r²SCAN+rVV10 run on EtNH2 adsorbed on α-quartz SiO2(0001) with 9.7 geminal silanols per nm², coverage 0.70 per nm², intact finished: adsorption-induced deformation energy of the surface = 0.52 eV, adsorbate deformation energy = 0.01 eV, interaction energy (E_int) of the distorted fragments, adsorbate and surface = -1.33 eV, non-local van der Waals contribution to the adsorption energy = -0.19 eV